compound	symmetry	system	theory	result
BST 50/50	R3m, #160	-	r²SCAN+rVV10	compression modulus 143 GPa
Hf6LiN8	Fm-3m, #225	-	r2SCAN	rigidity modulus 185 GPa; Young's modulus of elasticity 448 GPa
Al4SiCN4	Cmc2_1, #36	-	HSE06	computed lowest direct bandgap 4.59 eV; mass density 3.27 g/cm^3; formation energy with respect to competing phases 22 meV atom⁻¹
Bi3S4Cl	C2/m	-	r2SCAN	ε∞ 7.40; lowest optical phonon frequency ω_opt(Γ) 22 cm-1; wavenumber of the highest vibrational mode at the Brillouin zone center with TO–LO splitting 298 cm-1; mean infrared-active phonon frequency 75 cm-1
LiMgAg6	Fm-3m	(100) surface	r2SCAN	surface energy σ 0.95 J/m^2
alpha-silver gallate	R-3m, #166	-	r2SCAN	magnetic moment 0.00 Bohr magnetons per atom
Sc3YO6	Ia-3, #206	-	HSE06	computed bandgap 5.43 eV
Sn2ThO6	C2/m, #12	wavelength: 248, thickness: 2000, diameter: 80, bias: 5, gap: HSE06, bands: semilocal	HSE06, with r²SCAN's spin-orbit correction	computed photodiode band gap 4.47 eV
Bi3Y5O12	Im-3m, #229	-	r2SCAN	E_form -2.85 eV per atom
Nb4ZnGa9	Cmmm	-	PBEsol	E_form -0.29 eV per atom
ordered InSe0.25S0.75	Pm, #6	-	r²SCAN+rVV10	average volume per atom 24.4 Å³ per atom
thallous hexafluorophosphate	P6_3/mmc, #194	-	the Bethe-Salpeter equation (on r²SCAN's bands)	Eb^BSE (lowest singlet exciton) 1.724 eV; singlet–triplet energy gap ΔEST 2017.9 meV; oscillator strength f of the lowest-energy bright exciton, maximized over light polarization 18.5 per nm³; first bright exciton's total oscillator strength 6.18 per nm³; E(first non-dark singlet) − E(S1) 0.000 meV; energy of the first bright exciton relative to the lowest singlet exciton 0.000 meV
SnAl4Rb2Te8	C2, #5	-	r2SCAN	computed bandgap 1.87 eV
ordered Ga0.25Al0.75Sb	I-42m, #121	-	DD-RSH-CAM with spin-orbit coupling	computed bandgap 1.32 eV
Ca11Si6C6	P2_1/c, #14	-	HSE06	average volume per atom 21.7 Å³ per atom
Cu2MgO4	I41/amd	-	r²SCAN+U	average volume per atom 11.2 Å³ per atom